First-principles data

We ran BLYP on $\mathrm{Si_{C}}$ in hexagonal Ti$_3$PtC$_2$ [#194] (1 out of 16) and found that its density of electronic states g(E) within roughly 0.4 eV on either side of the Fermi level is 0.590 states/eV per atom.

We ran r2SCAN meta-GGA on Bi substituting for Sc in Sc2AsSe [P63/mmc] (6.25% Bi) and found that its density of electronic states g(E) within roughly 0.4 eV on either side of the Fermi level is 0.436 states/eV per atom.

We ran DFT-LDA on rhombohedral Ca$_2$IrRh$_3$ [#166] and found that its density of electronic states g(E) within roughly 0.4 eV on either side of the Fermi level is 1.118 states/eV per atom.

When monoclinic V$_{10}$Co [#12] is calculated with OFR2, the density of electronic states g(E) within roughly 0.4 eV on either side of the Fermi level is 1.278 states/eV per atom.

We ran DFT (PBEsol) on $\mathrm{Pt_{Au}}$ in monoclinic Sr$_8$RhAu$_2$ [#12] (1 out of 6) and found that its density of electronic states g(E) within roughly 0.4 eV on either side of the Fermi level is 0.656 states/eV per atom.

When neutral $\mathrm{V_{Ti}}$ (6-fold site) in hexagonal Ti$_3$C$_2$As [#194] (48-atom host supercell) is calculated with r2SCAN+D3(BJ), the density of electronic states g(E) within roughly 0.4 eV on either side of the Fermi level is 0.396 states/eV per atom.

We ran r2SCAN meta-GGA on tetragonal TiNbMo$_6$ [#123] and found that its density of electronic states g(E) within roughly 0.4 eV on either side of the Fermi level is 0.625 states/eV per atom.

When neutral $\mathrm{Vac_{Ti}}$ in rhombohedral TiV$_2$NiSi$_2$ [#166] (24-atom host supercell) is calculated with DFT (PBEsol), the density of electronic states g(E) within roughly 0.4 eV on either side of the Fermi level is 1.208 states/eV per atom.

When cubic Rh$_2$NiAl [#225] is calculated with BEEF-vdW, the density of electronic states g(E) within roughly 0.4 eV on either side of the Fermi level is 0.937 states/eV per atom, the spin polarisation in the vicinity of the Fermi level is -45.73 % and the largest atomic spin magnetic moment is 0.847 Bohr magnetons.

We ran DFT (PBEsol) on $\mathrm{Sr_{Ba}}$ in tetragonal Ba$_2$IrPt$_3$Ge$_4$ [#115] (1 out of 8) and found that its density of electronic states g(E) within roughly 0.4 eV on either side of the Fermi level is 0.542 states/eV per atom.

When trigonal Ti$_3$Ta$_3$C$_4$Si$_2$ [#164] is calculated with optB88-vdW, the density of electronic states g(E) within roughly 0.4 eV on either side of the Fermi level is 0.351 states/eV per atom.

When tetragonal Ag$_8$P [#139] is calculated with DFT (PBEsol), the density of electronic states g(E) within roughly 0.4 eV on either side of the Fermi level is 0.297 states/eV per atom.